Computed values

DFT (PBE) predicts that monoclinic ScGaAl₂N₄ (Cm, #8) has a shortest distance between two atoms of 1.889 Å.

PBE+D3(BJ) gives an atomically thin sheet of monoclinic Mo₂Se₃Te (Cm, #8) (1 layer thick) a formation energy of -0.46 eV/atom.